reaction Ru(dmbd)(CO)3* → Ru(CH3C(CH2)C(CH2)CH2)(CO)3* + H* on Ru(10-15) precovered with 1.2 dmbd per nm², 1.69 nm² cell, dmbd: 2,3-dimethylbutadiene
functional: RPBE//rev-vdW-DF2
remark: the clean surface was searched harder than the layer; it binds differently on the clean surface
difference in gas-referenced transition-state energy between the covered and clean surfaces (covered − clean): 1.48 eV

amorphous In-Ga-Zn oxide (In:Ga:Zn = 1:3:6), O atom (neighbours Zn at 1.90 Å (which has 4 O), Zn at 1.97 Å (4 O), In at 2.11 Å (6 O)), defect-free, quenched sample 8
functional: r2SCAN meta-GGA
remark: not checked against measurements; a learned potential made the glass
initial-state O 1s core-level binding energy shift relative to the O average in the defect-free film: -0.87 eV

LaAlO3 (amorphous), reaction Al-O + HCl → Al-Cl + H-O of one molecule with one Al-O bond, at one 1.76 Å bond picked as typical, with the attacked Al bonded to 4 O, and the leaving O to 2 Al and 1 La at angles of 120° and 134° to the bond
functional: PBE0-D3(BJ) on r2SCAN+rVV10 geometries
remark: a learned potential made the glass
theoretical Eg (Γ point, unreacted cell without the molecule): 5.87 eV

the reaction Rh(cod)(Cp)* + O* → Rh(cyclo[CCHCHCHCH])(cod)* + OH* on Rh(100), cod: 1,5-cyclooctadiene
functional: optB88-vdW//rev-vdW-DF2
remark: the same calculation in rev-vdW-DF2 missed its lab check
activation energy Ea (reference: reactants adsorbed separately): 0.87 eV

beta-Si3N4 in P63/m, defect pair of substitutional B on the Si site and substitutional Mg on the Si site, charge -2, spin 1/2, about Cs symmetry, nucleus: B with 4 N at 1.56 to 1.63 Å, part of the defect, 1.56 Å from the atom with the most spin
functional: HSE06 hybrid DFT
remark: in a test radical the isotropic part was over 25% off the all-electron value
principal ¹¹B hyperfine coupling constant of smallest magnitude: -16.4 MHz
intermediate-magnitude principal value of the ¹¹B hyperfine tensor: -23.4 MHz
largest-magnitude principal value of the ¹¹B hyperfine tensor: -24.7 MHz
core contribution to A_iso(¹¹B): 2.32 MHz

wurtzite AlN(0001) film sandwiched between Ti-terminated TiN(111) electrodes under short-circuit conditions, 8 cation planes thick, rock-salt TiN strained to fit the film, abrupt single-domain model, with 1/3 N added for each outermost cation at its top interface, polarized toward the top interface
functional: TASK on r2SCAN+rVV10 geometries
remark: not checked against measurements; sensitive to spin in the reference capacitor
top-contact Schottky barrier for electrons minus that of the stoichiometric contact: 0.48 eV

W(110), with half a layer of O in threefold hollows (2×1), surface W atom (bonded to H, O and 10 W, and to Si of the adsorbate; 1.1 Å below the adsorbate-free surface's top heavy atom) beside the adsorbed product of the step SiH3(NiPr2) → SiH3* + NiPr2*, coverage 0.88 per nm²
functional: r2SCAN+rVV10
remark: the product may have lower forms
bond distance R(W–H): 1.89 Å
bond distance R(W–O): 2.18 Å
shortest W–W bond: 2.66 Å
longest W–W bond: 3.24 Å
W–Si bond length to the adsorbate: 2.61 Å

B4 ZnO with 8.33% S occupancy of the anion site, stress-free, Zn48O44S4 cell, single domain
functional: r2SCAN meta-GGA
remark: not checked against measurements
piezoelectric stress coefficient e33: 1.19 C/m²
piezoelectric stress coefficient e31: -0.59 C/m²
piezoelectric stress coefficient e15: -0.47 C/m²
piezoelectric stress constant e31,f of a clamped thin film: -1.16 C/m²

second intermediate in the aqueous cleavage of the Si-H bond of Si(OSiH3)(SiH3)2-H (a cluster model of silicon's native oxide) by OH⁻ with N(CH3)4⁺, 3 further explicit waters, etchant at 1 mol/L, its parts already together, associative path; at this point: with the bond broken and a new group on the center
functional: ωB97M-V/SMD//B3LYP-D4
IAO partial charge of the central Si: 1.06 e
IAO charge on the leaving H: -0.48 e

H-phase WTe2 monolayer supported on a polar α-In2Se3-like Ga2S3 monolayer, 1×1 on 1×1 cells, the polar layer strained to fit, the polar layer's dipole away from H-WTe2, which lies on its sixfold side
functional: HSE06 on r2SCAN+rVV10 geometries
remark: not checked against measurements
valence band offset (H-WTe2's edge minus the polar layer's): 2.316 eV
valence band edge of H-WTe2 relative to the vacuum below the polar layer: -3.404 eV
conduction band offset (H-WTe2's edge minus the polar layer's): 1.067 eV
conduction band edge of H-WTe2 relative to the vacuum below the polar layer: -1.920 eV

Ta2C in P-3m1, Cd_i migration
functional: r2SCAN meta-GGA
remark: not checked against measurements
Em in the (001) plane: 3.54 eV
Em (3D), upper bound: 4.09 eV
transition-state solution energy of Cd, highest saddle, vs. elemental bulk Cd: 12.35 eV
true interstitial energy above the ground-state configuration on a host lattice site: 0.51 eV
migration barrier for purely interstitial diffusion, without occupying a host lattice site: 3.03 eV

gaseous GaMe2(SiCl3), name: dimethyl(trichlorosilyl)gallium
functional: binary-encounter-Bethe (BEB) theory on G0W0 levels//ωB97X-D3(BJ)
remark: not checked against measurements
Maxwellian EII rate coefficient at kT_e = 2 eV: 4.9e-16 m³/s
Maxwellian EII rate coefficient at kT_e = 3 eV: 4.4e-15 m³/s
Maxwellian EII rate coefficient at kT_e = 5 eV: 3.1e-14 m³/s
Maxwellian EII rate coefficient at kT_e = 10 eV: 1.6e-13 m³/s